Simulation summary

crystal; system; theory; shortest carbon-ruthenium distance [angstrom]; Bader charge qB of the C impurity [e]; Voronoi volume of the C solute [Å³]
C interstitial at the asymmetric 86° (8 -9 1 5)/(4 -3 -1 -15) grain boundary in hcp Ru; MLIP stability rank 71/84 (rank 1 most stable), solute coverage 0.97 atoms/nm²; r2SCAN; 1.87; -0.79; 10.0